Simulation summary

YB2 contact to H-terminated diamond (100)
functional: r2SCAN
areal energy density of the interface: 1.94 J m-2

P42/mbc PdSe(100) on Pbca ZnAs(001)
functional: r2SCAN+rVV10
interfacial work of separation: 1.41 J m-2
closest atomic contact across the interface: 2.44 angstrom
interfacial dipole energy: 0.65 eV

trigonal La2O3 (0001)/cubic CdF2 (111)
functional: r2SCAN+rVV10
interfacial work of separation: 1.42 J m-2
closest atomic contact across the interface: 2.42 angstrom
interfacial dipole energy: -1.12 eV

MnAlGe contact to AlN (10-10)
functional: r2SCAN with HSE06 band edges
remark: this method failed its lab check
n-type Schottky barrier height: 2.44 eV
p-type Schottky barrier height: 3.16 eV

P63/mmc BaAgP(0001) on P-3m1 CaCd2As2(0001)
functional: r2SCAN+rVV10 with HSE06 band edges
valence band offset Ev(film) − Ev(substrate): 1.04 eV
conduction band offset Ec(film) − Ec(substrate): 0.87 eV

cubic TiN (100) deposited on α-CdP2 (100)
functional: r2SCAN+rVV10 with HSE06 band edges
remark: this method failed a lab check: a barrier's change between two metals on one substrate
n-type Schottky barrier height: 0.66 eV
p-type Schottky barrier height: 1.46 eV

P63/mmc Ti2AlC(0001) on C2/c LaNbO4(110)
functional: r2SCAN+rVV10
remark: this method failed a lab check: work of separation
interfacial work of separation: 1.82 J m-2

SiH on WSe2
functional: HSE06 with r2SCAN's spin-orbit shift
calculated band gap Eg of the bottom layer: 1.720 eV
calculated band gap Eg of the top layer: 2.907 eV

R-3c Ga2O3(0001) on R-3m Bi2GeTe4(0001)
functional: r2SCAN+rVV10 with HSE06 band edges
valence band offset Ev(film) − Ev(substrate): -2.16 eV

Pm-3n V3Ge(110) on Pnna BiTaO4(110)
functional: r2SCAN+rVV10 with HSE06 band edges
remark: this method failed a lab check: a barrier's change between two metals on one substrate
n-type Schottky barrier height: 0.76 eV
p-type Schottky barrier height: 3.46 eV

Pnma LaYO3(100) on F-43m LiAlSi(110)
functional: r2SCAN+rVV10 with HSE06 band edges
valence band offset Ev(film) − Ev(substrate): -3.74 eV
conduction band offset Ec(film) − Ec(substrate): 2.15 eV

amorphous Ho0.7Si0.3O1.41N0.16 on Ge
functional: r2SCAN with hybrid band edges
remark: a learned potential made the glass; this method failed its lab check; 4f levels left out
electron tunneling barrier: 2.569 eV
hole tunneling barrier: 2.404 eV